Task: estimate the r²SCAN result for a (0001)-oriented surface of W4Bi2Se5S3Br3Cl3 [P3].
Answer: E_surf 0.0 J/m2